First-principles data

IrCu2Al4 (space group Cmmm), Ag atom occupying a Cu lattice site (AgCu), 25% Ag-doped
functional: vdW-DF3-opt2
electronic density of states near the Fermi level (within about 0.4 eV): 0.233 states/eV per atom

Hf3NbMo2N6 (space group R3), Zr atom occupying a Hf lattice site (ZrHf) (site 3 of 3), 1 in every 12 substituted
functional: HSE06
electronic density of states near the Fermi level (within about 0.4 eV): 0.209 states/eV per atom

Fe5Pt4Ni7 (space group Pmmm)
functional: r²SCAN+rVV10
electronic density of states near the Fermi level (within about 0.4 eV): 0.629 states/eV per atom
DOS spin polarization near EF: -58.80 %
maximum site-projected spin moment: 3.372 Bohr magnetons

Sr2Zn5Ge3 (space group Cmm2), Al atom occupying a Zn lattice site (AlZn) (next to 1 Ge and 4 Zn), 1 in every 15 substituted
functional: r²SCAN+SOC
electronic density of states near the Fermi level (within about 0.4 eV): 0.220 states/eV per atom